First-principles data

monoclinic As1 Cd1 Sb1 Sn1 (No. 9) by DFT (r2SCAN) => formation energy -0.13 eV/atom
inverse Heusler Fe2CoSi, (110) face, d_slab = 3.9 Å by PBEsol+DMFT => highest long-lived on-site d-electron moment in the paramagnetic (PM) phase 2.430 μ_B, maximum equal-time d-shell moment 2.686 μ_B
orthorhombic Co1 Ge2 Y1 (No. 63), (001) face, d_slab = 8.2 Å by hybrid DFT (HSE06) => electronic density of states near the Fermi level (within about 0.2 eV) 0.394 states/eV per atom
CaY2Ru (P4/mmm), (110) surface, 7.2 Å film by HISS (remark: doubtful: it includes the strain energy of another functional's geometry) => surface energy σ 1.07 J m⁻²
trigonal In6 S2 Se3 Te1 (No. 156) by PET-OMat-S+D3(BJ) (machine-learned potential) => elastic stiffness c44 10.93 GPa, Poisson's ratio (Voigt–Reuss–Hill average) 0.275
rhombohedral Au2 In1 Sr1 (No. 166) by r2SCAN-L => electronic density of states near the Fermi level (within about 0.4 eV) 0.463 states/eV per atom
Cu1 Fe1 Pd2, film, in (100) orientation,, thickness ≈ 8 Å, indexed as {110} in the underlying tetragonal cell by DFT-PBEsol => work function φ 4.80 eV
hexagonal Ta1 W4 Zr1 (No. 186) by hybrid DFT (HSE06) => formation energy -0.03 eV/atom
Hf7ZrV6Fe6W4 (R3m) by DFT-PBEsol => formation energy -0.17 eV/atom
rhombohedral N3 Na1 (No. 166), Na(i) (q = 0), simulation box of 32 atoms by DFT (r2SCAN) => maximum displacement of a host atom from its unrelaxed position 0.258 Å
tetragonal Se1 Zr1 (No. 129) by DFT-PBEsol => cell volume per atom 19.7 A^3/atom
monoclinic Hg1 S8 Zn7 (No. 8), Cu(i) (q = 0), 32-atom supercell, elemental reference states by r2SCAN+D4+SOC (remark: doubtful: it includes the strain energy of another functional's geometry) => E_form 2.29 eV
monoclinic Al6 Nb1 Ti1 (No. 12), (010) face, d_slab = 9.5 Å by WC => work function φ 4.11 eV
trigonal Ga2 Pt2 Rh1 (No. 164) by hybrid DFT (HSE06) => theoretical electronic band gap 0.00 eV
trigonal Nb3 Pt2 Ti4 (No. 164), (10-10) face, d_slab = 7.7 Å by r2SCAN+SOC => work function φ 3.88 eV
tetragonal Al4 Hf1 Ir5 (No. 123), (110) face, d_slab = 6.3 Å by DFT-PBEsol => theoretical electronic band gap 0.00 eV